{"formula": "rutile titanium(IV) oxide", "sg": "P42/mnm", "case": "Pd_Ti, charge +2, spin 1, about Cs symmetry, nucleus: Ti with 6 O at 1.81 to 2.14 Å, 2.14 Å from the atom with the most spin", "xc": "PBEsol on HSE06 geometries", "remark": "hardly checked against measurements for such a metal; a lower, rearranged state exists", "A_iso(⁴⁷Ti) [MHz]": 1.87, "dipolar hyperfine constant T for ⁴⁷Ti (A∥ = a_iso + 2T) [MHz]": -0.03}